compound & case & theory & remark & result \\
\hline
Fe5 cluster on Cu(111) & most favorable adsorption geometry found, cluster unreacted with the surface & r2SCAN+rVV10 & this method missed its lab check & island binding energy per atom with respect to well-separated adatoms (> 0 if bound) 0.65 eV; energy to remove one atom from the cluster as an isolated adatom 0.83 eV; ΔE per atom relative to bulk metal 1.22 eV; binding energy per atom relative to free atoms (positive = bound) 3.67 eV; dissociation energy into adsorbed 3-atom and 2-atom clusters 1.40 eV \\
gas-phase dissociative ionization e⁻ + SbCl2(NEtMe) → SbCl(NEtMe)⁺ + Cl + 2 e⁻ & - & r2SCAN-D4//ωB97X-D3(BJ) & not checked against measurements & thermodynamic threshold energy at 0 K 10.14 eV \\